DFT results

- GaO9V3 (10-12) surface [No. 176]: the study of adsorption in HSE06+D4 (starting from r2SCAN's structures) ΔE_ads(H2O) at the HSE06-D4 level -0.94 eV